According to r2SCAN, trigonal PbRe2O6 (space group P-31m) has a volume of 14 Å³/atom.
According to rMS-RPBEl, orthorhombic Sc2ZrN3 (space group Immm) has a volume of 12 Å³/atom.
At the vdW-DF3-opt1 level, tetragonal ordered Mg0.5Hg0.5Te (space group P-4m2) (-0.5% equibiaxial strain in (001)) shows a volume of 34 Å³/atom.
According to HSE12s+SOC, rhombohedral RuPt2Al4 (space group R-3m) (ε_[0001] = -1%, uniaxial) has a volume of 15 Å³/atom.